1. H_i near the a-HfO$_2$/a-In$_2$O$_3$ interface, 0.9 Å from interface 1 in a-In$_2$O$_3$, bonded to 1 O for q = +1 and to 1 In for q = -1: HISS (remark: one site in one model; shallow levels aren't counted) stable charge state across the a-In$_2$O$_3$ band gap 1 e